Calculated properties

compound, symmetry, case, method, result
tetragonal Ba4Hf3O10, I4/mmm, "antisite barium on the hafnium sublattice, 4e Wyckoff site, (x, y, z) = (0, 0, 0.14)", hybrid DFT (HSE06), trap level E_t − E_v (2-/0) 1.88 eV; trap depth E_c − E_t (2-/0) 3.31 eV
orthorhombic BaAu2SnS4, C222_1, potassium dopant on a barium site, hybrid DFT (HSE06), trap level E_t − E_v (1-/0) 0.05 eV; trap depth E_c − E_t (1-/0) 1.43 eV